First-principles data

## clean Cu(100), C atom (bonded to 3 H and C; one of 2 alike) of intact adsorbed acetylacetone (enol), coverage 0.99 per nm²
r2SCAN ΔSCF on r2SCAN+rVV10 geometries results
remark: its lab check passed, but had no case like this
C 1s core-level binding energy relative to E_F (calibrated against one experimental peak): 284.65 eV